formula, case, functional, remark, result
Zn(hfac) adsorbed on Rh(111), hfac: hexafluoroacetylacetonate, optB88-vdW//rev-vdW-DF2, the same calculation in rev-vdW-DF2 missed its lab check, "E_form (ref. Zn(s), H2O(g), CH4(g), HF(g), H2(g)) 7.31 eV"
Mo(cyclo[CCHCHCHCHCH]) adsorbed on Mo(110), -, RPBE//rev-vdW-DF2, the same calculation in rev-vdW-DF2 missed its lab check, "formation energy relative to Mo(s), CH4(g) and H2(g) 7.38 eV"
H* on Ir(111) with 7.8 pre-adsorbed CO* per nm², 1.03 nm² cell, optB88-vdW//rev-vdW-DF2, the same calculation in rev-vdW-DF2 missed its lab check on clean surfaces, formation energy w.r.t. H2 gas -0.35 eV; shift in adsorption energy vs. the clean surface (positive if weaker) 0.12 eV
O2 molecule at an interstitial site in amorphous InGaZnO with an In:Ga:Zn ratio of 4:1:1, "at a site beside a void where it rests at charge 0 as a triplet O2 molecule, with O bonded to no metal, and O bonded to no metal, Fermi level at the conduction band minimum, against O2 gas", DD-PBE0, "a learned potential made the glass; not checked against measurements, and a related check on crystals missed; without dispersion; one site in one model", "defect formation energy, q = 0 1.16 eV; defect formation energy, q = -1 0.43 eV; defect formation energy, q = -2 -0.58 eV"
O interstitial in amorphous In-Ga-O (In:Ga = 1:1), "at a site where it rests at charge 0 as a peroxide ion, with O bonded to Ga at 1.96 Å, Ga at 2.01 Å, and O bonded to Ga at 1.89 Å, Fermi level at the conduction band minimum, against ½O2", r2SCAN, "a learned potential made the glass; not checked against measurements, and a related check on crystals missed; a single hole may be bound too weakly; one site in one model", "defect formation energy, q = -1 0.20 eV"
SiCl adsorbate on Co(0001), -, RPBE//rev-vdW-DF2, "the same calculation in rev-vdW-DF2 missed its lab check; some starts fell apart, so it may be short-lived", "formation energy referenced to gas-phase SiH4, HCl and H2 -1.40 eV"
substitutional Cl on the O site in amorphous In-Zn-O (In:Zn = 1:3), "at an O site originally bonded to Zn at 1.95 Å, Zn at 1.98 Å, Zn at 2.01 Å, In at 2.22 Å, Fermi level at the conduction band minimum, against ½Cl2 and ½O2", HSE06, a learned potential made the glass; not checked against measurements; one site in one model, "defect formation energy, q = +1 1.91 eV; defect formation energy, q = -1 4.94 eV"
MoCl2 adsorbed on Mo/N-terminated β-Mo2N(001), -, r²SCAN+rVV10//rev-vdW-DF2, the same calculation in rev-vdW-DF2 missed its lab check, "formation energy relative to Mo(s), HCl(g) and H2(g) -2.88 eV"
N_O in amorphous In-Ga-Zn-O (In:Ga:Zn = 2:1:1), "at an O site originally bonded to In at 2.10 Å, In at 2.17 Å, In at 2.19 Å, In at 2.38 Å, Fermi level at the conduction band minimum, against ½N2 and ½O2", r2SCAN, "a learned potential made the glass; not checked against measurements, and a related check on crystals missed; one site in one model; includes a lasting rearrangement of the glass", "defect formation energy, q = +1 5.51 eV"
F on O's site in amorphous InGaZnO4, "at an O site originally bonded to Ga at 1.92 Å, Zn at 1.94 Å, Zn at 1.99 Å, Zn at 2.06 Å, Fermi level at the conduction band minimum, against ½F2 and ½O2", HSE06 (relaxed in HSE06), a learned potential made the glass; not checked against measurements; one site in one model, "defect formation energy, q = +1 -0.29 eV; defect formation energy, q = -1 1.19 eV"
"CCHCHCHC on CsCl-structured RuSi(110), mixed Ru/Si termination", -, optB88-vdW//rev-vdW-DF2, the same calculation in rev-vdW-DF2 missed its lab check, "formation energy (reference species: CH4(g), H2(g)) 6.52 eV"
N_O in amorphous In-Ga-Zn-O (In:Ga:Zn = 1:1:2), "at an O site originally bonded to Zn at 1.94 Å, Zn at 2.00 Å, In at 2.12 Å, Ga at 2.14 Å, Fermi level at the conduction band minimum, against ½N2 and ½O2", HSE06, "a learned potential made the glass; not checked against measurements, and a related check on crystals missed; a single hole may be bound too weakly; one site in one model", "defect formation energy, q = 0 4.72 eV"